DFT results

crystal & method & remark & result \\
\hline
GaAsSbSe glass (atomic ratio Ga:As:Sb:Se = 14:24:14:48) & r2SCAN+rVV10 & a learned potential made the glass; this method failed its lab check; its conductivities tend to be low & Allen-Feldman thermal conductivity (600 K) 0.170 W/(m K) \\
non-crystalline MoTaSi (atomic ratio Mo:Ta:Si = 50:18:32) & r2SCAN meta-GGA & a learned potential made the glass; not converged & thermopower at 300 K 0.8 μV/K \\
Sn22.4In13.1O64.5 glass & r2SCAN+rVV10 & a learned potential made the glass & harmonic heat capacity (100 K) 0.157 J/(g K); harmonic heat capacity (150 K) 0.233 J/(g K); harmonic heat capacity (200 K) 0.292 J/(g K); harmonic heat capacity (250 K) 0.335 J/(g K); harmonic heat capacity (300 K) 0.367 J/(g K); harmonic heat capacity (400 K) 0.408 J/(g K) \\
non-crystalline ZrNi (atomic ratio Zr:Ni = 78:22) & r2SCAN meta-GGA & a learned potential made the glass; this method failed its lab check & total thermal conductivity (600 K) 10.2 W/(m K) \\
Si:H glass (71 at.% Si and 29 at.% H, density 2.056 g/cm³) & r2SCAN+rVV10 & a learned potential made the glass & Young's modulus 76.818 GPa; mean coordination 4.009; mean bond length 2.336 Å; formation energy 0.204 eV/atom; pressure 2.227 GPa \\
Hf13.4La11.3Al9.1Ta2.5O63.7 glass & r2SCAN+rVV10 & a learned potential made the glass & density 6.97 g/cm³ \\
Zn19.2Sn15.1Ga6.5O59.2 glass & r2SCAN+rVV10 & a learned potential made the glass & density 6.066 g/cm³; Young's modulus 113.234 GPa; mean coordination of the cations 4.988; mean bond length 2.011 Å; formation energy -1.733 eV/atom \\
amorphous Al67Si21Y12 oxide & r2SCAN meta-GGA & a learned potential made the glass & static dielectric constant 8.427 \\
SiSe glass (atomic ratio Si:Se = 27:73) & r2SCAN+rVV10 & a learned potential made the glass; this method failed its lab check; its conductivities tend to be low & Allen-Feldman thermal conductivity (600 K) 0.142 W/(m K) \\
amorphous Hf67Si27Ti6 oxide & r2SCAN+rVV10 & a learned potential made the glass; this method failed its lab check; its conductivities tend to be low & Allen-Feldman thermal conductivity (600 K) 0.824 W/(m K) \\
amorphous Si70N30 at 2.320 g/cm³ & r2SCAN+rVV10 & a learned potential made the glass; this method failed its lab check; its conductivities tend to be low & Allen-Feldman thermal conductivity at 300 K 0.780 W/(m K); thermal diffusivity at 300 K 0.461 mm²/s \\
Ta22Nb6.6O71.4 glass & r2SCAN with HSE06's shift & a learned potential made the glass & computed Tauc gap 4.375 eV; refractive index at 633 nm 2.123 \\